First-principles data

the reaction CCHCHCHC* → CCHCHCC* + H* on Al/Sc-terminated Al3Sc(111); rev-vdW-DF2 (remark: not checked against measurements); surface reaction energy ΔE, each adsorbate in its own cell 0.43 eV
bare Si(001)-2×1 surface with one C atom buried just below the reaction site, reaction PH3(g) → PH2* + H* (dissociative adsorption) at the two atoms of one dimer (bare Si and bare Si), 2.36 nm² slab cell; r2SCAN+rVV10 (remark: not checked against measurements); energy change on going from the separated reactants to the product -2.55 eV
reaction AlH2(iPr-amd)* → AlH(iPr-amd)* + H* on Cu(111), iPr-amd: N,N'-diisopropylacetamidinate; optB88-vdW//rev-vdW-DF2 (remark: this method puts whole depositions too far uphill); surface reaction energy ΔE, each adsorbate in its own cell -0.32 eV
reaction Zr(Cp)* → Zr* + (Cp)* on Si-terminated ZrSi2(021) (axes c < a < b); rev-vdW-DF2 (remark: this method puts whole depositions too far uphill); surface reaction energy ΔE, each adsorbate in its own cell 1.87 eV